DFT results

gaseous InMe2(nBu)⁻, doublet, anion of: butyldimethylindium | ωB97X-D3(BJ) | zero-point vibrational energy (ZPVE): 5.193 eV
amorphous SiO₂ with 4.1×10¹⁴ OH/cm², Mo(CO)6 adsorbed on a full inhibitor layer of (dimethylamino)trimethylsilane (bound by SiMe3(NMe2) + H* → SiC3H9* + C2H7N; 2.8 per nm²), 1.45 nm² cell | transition-state theory on ωB97M-V//r2SCAN+rVV10 (remark: not checked against measurements; one patch of a glass that a learned potential made; the slab has a lower form; with estimated vibrations) | Arrhenius activation energy Ea,des for desorption of the intact molecule, T = 250 °C: 0.48 eV | common logarithm of k_des in s⁻¹ for the molecularly adsorbed species leaving intact at 150 °C: 10.6 | common logarithm of k_des in s⁻¹ for the molecularly adsorbed species leaving intact at 250 °C: 11.8 | common logarithm of k_des in s⁻¹ for the molecularly adsorbed species leaving intact at 350 °C: 12.5
association complex formed by SiH₂I₂ and AlH₃ in the gas phase before they exchange ligands to yield SiH₃I and AlH₂I, singlet | ωB97X-D3(BJ) | Si-I bond length (bond that breaks during the reaction): 2.45 Å | MBO(Si–I) for the bond broken during the reaction: 1.03 | Al-H bond length (bond that breaks during the reaction): 1.60 Å | MBO(Al–H) for the bond broken during the reaction: 0.86 | Si–H separation for the bond created by the reaction: 2.65 Å | Mayer bond index of the Si-H bond that the reaction creates: 0.08
free-standing 2H-MoS₂ monolayer with an adsorbed Al atom | r2SCAN+rVV10 (remark: depends on the cell's size; a carrier spreads over the cell; such values missed their lab check) | (1+/0) defect level above the top of the valence band: 1.33 eV | (1+/0) defect level below the bottom of the conduction band: 0.43 eV | ε(+1/0) vs. vacuum: -4.83 eV
a-InGaZnO₄ with OH coverage of 6.9 nm⁻², surface O atom (bonded to 2 Zn, and to Si of the adsorbate; accepting an H bond from O; 0.8 Å below the adsorbate-free surface's top heavy atom) beside intact adsorbed SiF4, coverage 0.86 per nm² | r2SCAN ΔSCF on r2SCAN+rVV10 geometries (remark: its lab check passed, but had no case like this; one small patch, and a learned potential made the glass; the surface is metastable, as it has a lower form; a bond of the surface opens) | oxygen 1s ionisation energy referred to the adsorbate-free surface's vacuum level after calibration against a single measured line: 536.26 eV | O 1s binding energy shift relative to the substrate peak: 1.72 eV | ΔBE_initial(O 1s) vs. substrate peak: 0.66 eV | O 1s XPS shift due to final-state effects, measured from the substrate's own peak: 1.06 eV
amorphous Al₂O₃ film on amorphous InGaZn₄O₇, N on O's site with added H (charge 0; 1.7 Å into the amorphous InGaZn4O7 from the interface; nearest its centre are H at 0.5 Å, N at 0.5 Å and Zn at 2.0 Å) in a stack | PBEsol on HSE06 geometries (remark: atoms' shifts narrowly missed their lab check; one small model of the interface; a lower structure may be missing) | defect-induced initial-state O 1s CLS of a single atom at 3.6 Å from the centre of the defect: 0.00 eV | average initial-state O 1s BE shift due to the defect for 2 atoms 3.7 Å from its center: -0.01 eV
coincidence interface of Al3Sc(111) with N-terminated wurtzite AlN(000-1), matched at 4:13 surface cells, rotated by 13.9°, AlN strained by 3.2% and 3.2% | r2SCAN (remark: not checked against measurements; an idealized interface; a lower structure may exist) | W_sep, cleavage plane in Al₃Sc behind its interfacial layer: 1.97 J m-2
O loss from PtO₃⁺ to give PtO₂⁺ in the gas phase | ωB97M-V//ωB97X-D3(BJ) (remark: not checked against measurements; unsure, as CCSD(T) disagrees; the double hybrid and the other functionals disagree; spin-contaminated) | dissociation energy (T = 0 K): 2.71 eV
gamma-TiCu [P4/nmm] | RPBE | unit-cell edge length a: 3.154 Å | unit-cell edge length c: 5.984 Å [expt.: a = 3.11 Å (TiCu type (B11), Ti-rich side)]
BN [F4̄3m], point defect Niᵢ, charge +2, 2 unpaired electrons | HSE06 | Ni–B distance to the 4 nearest B neighbors: 1.79 Å | longitudinal force constant ΦL(Ni–B) for the 4 B atoms nearest to Ni: 20.3 eV/Å² | Ni–N distance to the 6 nearest N neighbors: 1.89 Å | longitudinal force constant ΦL(Ni–N) for the 6 N atoms nearest to Ni: 14.9 eV/Å²
gaseous Ru(allyl)Cl(CO)⁺, doublet, cation of: (allyl)(carbonyl)chlororuthenium | ωB97X-D3(BJ) | Hirshfeld charge on Ru: 0.62 e | sum of Hirshfeld atomic charges over the allyl ligand: 0.34 e | Hirshfeld charge on Cl: -0.10 e | net Hirshfeld charge on coordinated CO: 0.14 e | Hirshfeld spin density on Ru: 0.86 | Hirshfeld spin population on the allyl ligand: 0.02
gas-phase reaction CH2CHCHCCCH2 → CH2CHCCCCH2 + H | rev-vdW-DF2//PBE0-D3(BJ) | reaction enthalpy at 298 K: 360.0 kJ/mol
BF₂ adsorbed on the Ir (111) facet | rev-vdW-DF2 | shortest interfacial B–Ir bond, adsorbate B to surface Ir: 2.07 Å | intra-adsorbate F–B bond length: 1.34 Å
hydrogenated amorphous SiC with 42 atomic percent hydrogen (simulated as Si₄₀C₄₄H₆₀), reaction Si-C + NH3 → Si-NH2 + H-C of one molecule with one Si-C bond, at one 1.88 Å bond picked as typical, with the attacked Si bonded to 4 C, and the leaving C to 2 H and 2 Si at angles of 107°, 108° and 111° to the bond | r2SCAN+rVV10 (remark: not checked against measurements; the glass is a bond-switching model) | relative energy ΔE of the reactant complex (free gas + empty glass = 0): -0.37 eV
InGaZnO₄ (space group R3m) with 6.25% Sc substitution on the In sublattice (7.7×10²⁰ cm⁻³), crystal with Ga and Zn in separate layers, periodic array of neutral dopants, at the undoped r2SCAN lattice, site symmetry 3m | r2SCAN (remark: not checked against measurements) | mean Sc nearest-neighbour bond length: 2.149 Å | smallest interatomic separation between Sc and its nearest neighbors (NN): 2.142 Å | longest first-neighbour distance around the scandium atom: 2.156 Å | deviation of the scandium position from the ideal site: 0.02 Å | mean undoped-host bond length at the substitution site: 2.188 Å
one Sn atom on a free-standing 1H-WS₂ sheet with a WS3 vacancy complex cut from the top side, three S neighbours of the missing W being absent, at the transition state for passing through | r2SCAN+rVV10 | sheet deformation energy: 2.08 eV